DFT results

Crystal	System	Method	Remark	Result
N* adlayer on Al/Cu-terminated θ-CuAl2(101)	simulation cell of 1.41 nm² in the surface plane	optB88-vdW//rev-vdW-DF2	not checked against measurements; the surface itself rearranges	E_form per adsorbate (mean, 0.7 nm⁻², N2(g) reference) -1.42 eV; E_form per adsorbate (mean, 4.3 nm⁻², N2(g) reference) -1.33 eV; E_form per adsorbate (mean, 6.4 nm⁻², N2(g) reference) -1.23 eV
an adlayer of acac on Ir(100)	1.19 nm² cell, acac: acetylacetonate	r2SCAN+rVV10//rev-vdW-DF2	not checked against measurements; at best metastable in rev-vdW-DF2; lies above a mixture of thinner and denser layers in rev-vdW-DF2	average formation energy ΔE_form per adsorbed species at 4.2 adsorbates/nm², with gaseous CH4, H2O and H2 as references 5.25 eV
adlayer of Cp on Mo/Si-terminated tetragonal MoSi2(110)	simulation cell of 1.61 nm² in the surface plane	r2SCAN+rVV10//rev-vdW-DF2	not checked against measurements	E_f per adsorbate at 0.6 nm⁻² (average, referenced to CH4(g) and H2(g)) 5.64 eV; E_f per adsorbate at 1.2 nm⁻² (average, referenced to CH4(g) and H2(g)) 5.66 eV; E_f per adsorbate at 1.9 nm⁻² (average, referenced to CH4(g) and H2(g)) 5.75 eV; E_f per adsorbate at 2.5 nm⁻² (average, referenced to CH4(g) and H2(g)) 5.79 eV; E_f per adsorbate at 3.1 nm⁻² (average, referenced to CH4(g) and H2(g)) 5.93 eV; E_f per adsorbate at 3.7 nm⁻² (average, referenced to CH4(g) and H2(g)) 6.13 eV
an adlayer of RhCp on Rh(100)	1.82 nm² cell	optB88-vdW//rev-vdW-DF2	not checked against measurements; at best metastable in rev-vdW-DF2; lies above a mixture of thinner and denser layers in rev-vdW-DF2	E_form per adsorbate (mean, 5.0 nm⁻², reference states Rh(s), CH4(g), H2(g)) 5.21 eV
adsorbate layer of C2H5 on Ni2Al3(10-11) with Al termination	simulation cell of 1.21 nm² in the surface plane	r2SCAN+rVV10//rev-vdW-DF2	not checked against measurements	E_f per adsorbate at 0.8 nm⁻² (average, referenced to CH4(g) and H2(g)) 0.55 eV; E_f per adsorbate at 2.5 nm⁻² (average, referenced to CH4(g) and H2(g)) 0.62 eV; E_f per adsorbate at 3.3 nm⁻² (average, referenced to CH4(g) and H2(g)) 0.63 eV; E_f per adsorbate at 4.1 nm⁻² (average, referenced to CH4(g) and H2(g)) 0.65 eV; E_f per adsorbate at 5.0 nm⁻² (average, referenced to CH4(g) and H2(g)) 0.75 eV; E_f per adsorbate at 5.8 nm⁻² (average, referenced to CH4(g) and H2(g)) 0.86 eV
P adatoms on Al/Cu-terminated η2-CuAl(001), axes b < c < a	simulation cell of 1.23 nm² in the surface plane	r2SCAN+rVV10//rev-vdW-DF2	not checked against measurements; the surface itself rearranges; may be far too high, as forms that rebuild the surface were set aside	E_f per adsorbate at 10.6 nm⁻² (average, referenced to PH3(g) and H2(g)) -0.56 eV; E_f per adsorbate at 13.0 nm⁻² (average, referenced to PH3(g) and H2(g)) -0.43 eV
adlayer of CoCp on Co/Si-terminated CoSi2(110)	simulation cell of 1.62 nm² in the surface plane	optB88-vdW//rev-vdW-DF2	not checked against measurements; a forced packing, past saturation	E_form per adsorbate (mean, 4.9 nm⁻², reference states Co(s), CH4(g), H2(g)) 5.66 eV
adlayer of MeCp on Si-terminated HfSi(210) (axes b < c < a)	simulation cell of 2.14 nm² in the surface plane	optB88-vdW//rev-vdW-DF2	not checked against measurements	E_f per adsorbate at 0.5 nm⁻² (average, referenced to CH4(g) and H2(g)) 4.76 eV; E_f per adsorbate at 0.9 nm⁻² (average, referenced to CH4(g) and H2(g)) 4.76 eV; E_f per adsorbate at 1.4 nm⁻² (average, referenced to CH4(g) and H2(g)) 4.75 eV; E_f per adsorbate at 1.9 nm⁻² (average, referenced to CH4(g) and H2(g)) 4.74 eV; E_f per adsorbate at 2.3 nm⁻² (average, referenced to CH4(g) and H2(g)) 4.91 eV; E_f per adsorbate at 2.8 nm⁻² (average, referenced to CH4(g) and H2(g)) 5.07 eV
atomic N overlayer on the Si-Ti co-terminated (0001) face of Ti5Si3	simulation cell of 1.44 nm² in the surface plane	RPBE//rev-vdW-DF2	not checked against measurements; the program warned about an electronic state	E_form per adsorbate (mean, 0.7 nm⁻², N2(g) reference) -3.46 eV
F adlayer on the Al-terminated NiAl(100) surface	simulation cell of 1.0 nm² in the surface plane	rev-vdW-DF2	not checked against measurements	E_form per adsorbate (mean, 16.1 nm⁻², F2(g) reference) -4.53 eV
CHC overlayer on Al-terminated D023-ZrAl3(110)	simulation cell of 1.47 nm² in the surface plane	rev-vdW-DF2	not checked against measurements; the surface itself rearranges	E_f per adsorbate at 5.4 nm⁻² (average, referenced to CH4(g) and H2(g)) 2.94 eV; E_f per adsorbate at 6.8 nm⁻² (average, referenced to CH4(g) and H2(g)) 3.06 eV; E_f per adsorbate at 8.2 nm⁻² (average, referenced to CH4(g) and H2(g)) 3.21 eV; E_f per adsorbate at 11.6 nm⁻² (average, referenced to CH4(g) and H2(g)) 3.43 eV
adlayer of PtCp on Pt(111)	simulation cell of 1.69 nm² in the surface plane	rev-vdW-DF2	not checked against measurements	E_form per adsorbate (mean, 5.3 nm⁻², reference states Pt(s), CH4(g), H2(g)) 5.95 eV
RuAl(110) slab with Al/Ru termination and an Al(CH3) adsorbate layer	simulation cell of 1.01 nm² in the surface plane	RPBE//rev-vdW-DF2	not checked against measurements; a forced packing, past saturation	E_form per adsorbate (mean, 10.9 nm⁻², reference states Al(s), CH4(g), H2(g)) 0.14 eV; E_form per adsorbate (mean, 11.8 nm⁻², reference states Al(s), CH4(g), H2(g)) 0.46 eV